1. Zn5CrNi2O8 in P4/mmm: PBEsol compression modulus 185 GPa
2. CoNd2O4 in I4/mmm, #139: r2SCAN formation enthalpy -2.8 eV/atom
3. SnZr2S3Se3 in P3m1, #156: HSE06 (remark: doubtful: it includes the strain energy of another functional's geometry) formation enthalpy -1.2 eV/atom
4. HgPb2S2Cl2 in C2/m, #12: rev-vdW-DF2 average volume per atom 29 Å3/atom
5. Ca2MgCo2 in Immm: r2SCAN+SOC density of states within about 0.2 eV of the Fermi energy 0.868 states/eV per atom, maximum local spin moment 1.295 μ_B, largest single-atom μ_orb (magnitude) 0.076 μ_B
6. CuAg2F4 in Cmce, #64: PBEsol total magnetic moment per atom 0.1 μB per atom
7. FeInMgCl6 in P312, #149: vdW-DF2 total magnetic moment per atom 0.5 μB per atom
8. Rb2Sn2SbBi in P3m1, #156: TASK hole eff. mass (directional harmonic avg.) 0.414 m0
9. Pd6Ta7 in R-3m, #166: HSE06 density of states within about 0.4 eV of the Fermi energy 0.662 states/eV per atom
10. Pt3CuAl2 in P3m1: HSE06 theoretical bandgap 0.0 eV
11. AlPt2Pd4La2 in C2/m, #12: WC theoretical bandgap 0.0 eV
12. zircon-type hafnium orthosilicate, uniaxial strain ε = -0.5% along [001]: GLLB-SC hole eff. mass (directional harmonic avg.) 2.737 m0
13. HgCdBeSe3 in P3m1, #156, -1% equibiaxial strain in (0001): PET-OMat-S (machine-learned potential) E_strained − E_unstrained 1.262 meV per atom, average in-plane stress (σxx + σyy)/2 (tensile > 0) -0.789 GPa
14. SrCaFe2O4 in I4/mmm: r2SCAN average volume per atom 13 Å3/atom
15. Mn3TaZr2 in P4/mmm, #123, uniaxial strain ε = +1.6% along [001]: optPBE-vdW (remark: doubtful) degree of spin polarisation around EF -38.84 %
16. InWCa2O6 in Fm-3m, #225: HLE17 (remark: doubtful: the average over energy may be far from the value at the Fermi level itself, and can even change the other way) density of states within about 0.2 eV of the Fermi energy 0.801 states/eV per atom